Simulation summary

With r²SCAN on r²SCAN+rVV10 geometries, we obtain for 2H-MoTe2 (space group P63/mmc) with P replacing 2.08% of the Te atoms (5.4×10²⁰ cm⁻³) (layered bulk, periodic dopants (q = 0), undoped r2SCAN+rVV10 cell, w/o SOC) (remark: not checked against measurements; its carriers are neither clearly free nor bound) a shift of the conduction band edge on doping (aligned at the host's cores) of 0.034 eV, a spectral weight kept by the conduction band edge of 95 %, a share of the conduction band edge on P of 0.3 % and a spin splitting of the conduction band edge (minority minus majority) of 0.018 eV.